Simulation summary

[MEAM (force field)] Pt3Ni4 (space group R3m): lowest ω_opt(Γ) (< 0 if imaginary) = 43.76 cm^-1
[MACE-MPA-0 (machine-learned potential)] Sc4PtNi3 (space group R-3m): lowest ω_opt(Γ) (< 0 if imaginary) = 77.05 cm^-1
[DFT (PBEsol)] K2LaReN4 (space group I-4): lowest ω_opt(Γ) (< 0 if imaginary) = 22.92 cm^-1
[Stillinger-Weber (force field)] Cd2HgSeTe2 (space group Cm): lowest ω_opt(Γ) (< 0 if imaginary) = 55.98 cm^-1
[DFT (PBEsol)] CaMg2S3 (space group Immm): lowest ω_opt(Γ) (< 0 if imaginary) = 139.9 cm^-1
[DFT (PBEsol)] Mg2Pd2In3 (space group C2/m): lowest ω_opt(Γ) (< 0 if imaginary) = 49.22 cm^-1
[DFT (PBEsol)] MgPd5Zn2 (space group I4/mmm): lowest ω_opt(Γ) (< 0 if imaginary) = 113.5 cm^-1
[DFT (PBEsol)] KBiSTe (space group R3m): lowest ω_opt(Γ) (< 0 if imaginary) = 70.71 cm^-1